First-principles data

Fe2Co5 (space group No. 166), on the lattice of Ru2Co5 / DFT (r2SCAN) / average nearest-neighbor distance ⟨d_NN⟩: 2.528 angstrom / average distance from the Fe site to its 12 nearest neighbors: 2.582 angstrom
PuCoC2 (space group No. 38), +2.25% biaxial strain in the (001) plane, other dimensions held / DFT-PBEsol / average nearest-neighbor distance ⟨d_NN⟩: 1.849 angstrom / shortest bond length from Pu to its first coordination sphere: 2.640 angstrom / longest Pu bond length in the first coordination shell: 3.003 angstrom
RuPtP (space group F-43m), +1% biaxial strain in the (110) plane, other dimensions held / DFT (r2SCAN) / average nearest-neighbor distance ⟨d_NN⟩: 2.421 angstrom / shortest bond length from Pt to its first coordination sphere: 2.424 angstrom / longest Pt bond length in the first coordination shell: 2.435 angstrom
yttrium pentaphosphide (space group No. 11), +3% uniaxial strain along [100], other dimensions held / hybrid DFT (HSE06) / average nearest-neighbor distance ⟨d_NN⟩: 2.297 angstrom / shortest bond length from P to its first coordination sphere: 2.159 angstrom / longest P bond length in the first coordination shell: 2.203 angstrom